compound & space group & system & method & result & observed \\
\hline
α-TeO2 & P41212 & - & r2SCAN & ρ_calc 5.86 g/cm³; formation energy with respect to competing phases -63 meV atom⁻¹; crystal binding energy relative to isolated atoms 3.71 eV atom⁻¹ & density = 5.9 g/cm³ (paratellurite, single crystal, 293 K), cohesive energy = 3.495 eV per atom \\
YSb3Te6 & P21/m, monoclinic & - & GW (G0W0 from HSE06) & calculated band gap 0.87 eV & - \\
thortveitite-type scandium pyrogermanate & - & - & HSE06 & calculated band gap 6.34 eV & - \\
strontium polonide (SrPo) & Fm-3m, cubic & - & the relaxation of a second structure type (r2SCAN) & calculated Eg^KS(zinc-blende phase) − Eg^KS(initial phase) 0.53 eV; volume difference of the zinc-blende polymorph relative to the original structure 37.0 % & - \\
CuC4H4O4·H2O & P-1, triclinic & - & r2SCAN+rVV10 & magnetic moment per atom 0.00 Bohr magnetons per atom & - \\
Ca5Y3Mn3Ti5O24 & P1 & - & r2SCAN & shear modulus G 89 GPa; E 228 GPa & - \\
Co4GeO8 & F-43m, cubic & nonmagnetic calculation & r2SCAN & bulk elastic modulus 177 GPa & - \\
RuIrO4 & Cmmm, orthorhombic & - & r2SCAN & V/N 10.5 A^3/atom & - \\
HfNb2C3 & P-3m1, trigonal & - & r2SCAN & V/N 11.6 A^3/atom & - \\
Fe2CuGe2 & Pmma, orthorhombic & - & r2SCAN & magnetic moment per atom 0.00 Bohr magnetons per atom & - \\
Pd4TlAs3 & Imm2, orthorhombic & - & r2SCAN & V/N 18.2 A^3/atom & - \\
NaSrP & P-62m, hexagonal & - & r2SCAN & E_f -0.99 eV atom⁻¹ & - \\
MnFeIn2 & P4/mmm, tetragonal & - & r2SCAN & bulk elastic modulus 86 GPa & - \\
LaGaSe2 & Pm, monoclinic & - & HSE06 & calculated band gap 0.95 eV & - \\
Zr4Zn2O & C2/m, monoclinic & - & r2SCAN & E_f -1.02 eV atom⁻¹ & - \\
(10-11) CaCu5-type ThNi5 surface & - & - & r2SCAN & surface formation energy 2.19 J/m^2 & - \\